We ran DFT (LDA) on hexagonal indium(III) nitride (strained +2.25% in shear between [1-100] and [11-20]) and found that its strain-induced change in total energy is 1.190 meV atom⁻¹ and its shear stress τ is 1.127 GPa.
We ran DFT-PBEsol on trigonal In2AgAu3Sn3 (space group P3m1) (strained +2.25% in shear between [11-20] and [0001]) and found that its strain-induced change in total energy is 0.278 meV atom⁻¹ and its shear stress τ is 0.250 GPa.
We ran DFT-r2SCAN on InGeP (space group P3m1) (-1.5% biaxial strain in the (0001) plane) and found that its strain-induced change in total energy is 5.656 meV atom⁻¹ and its avg. in-plane stress (+ = tension) is -2.381 GPa.
When orthorhombic nickel(II) selenite (space group Pnma) (-3% equibiaxial strain in (001)) is calculated with MACE-MPA-0 (machine-learned potential) (remark: not the ground state), the strain-induced change in total energy is 12.22 meV atom⁻¹ and the avg. in-plane stress (+ = tension) is -5.791 GPa.
When RhSb2 (space group P21/c) (+2.4% uniaxial strain along [100]) is calculated with N12, the strain-induced change in total energy is 5.224 meV atom⁻¹ and the applied uniaxial stress (σ > 0 for tension) is 3.430 GPa.
We ran PET-OMat-S (machine-learned potential) on tetragonal FeRh3Al2 (space group P4/mmm) (biaxially strained by -2.4% in the (001) plane, cell otherwise fixed) and found that its strain-induced change in total energy is 20.19 meV atom⁻¹ and its avg. in-plane stress (+ = tension) is -10.18 GPa.
We ran DFT-r2SCAN on monoclinic CaGa4O7 (space group C2/c) (+2.4% uniaxial deformation along [100]) and found that its strain-induced change in total energy is 2.285 meV atom⁻¹ and its applied uniaxial stress (σ > 0 for tension) is 2.253 GPa.
We ran PET-OMAD-S (machine-learned potential) on chalcopyrite zinc tin diarsenide (+1.6% uniaxial deformation along [110]) and found that its strain-induced change in total energy is 1.434 meV atom⁻¹ and its applied uniaxial stress (σ > 0 for tension) is 1.167 GPa.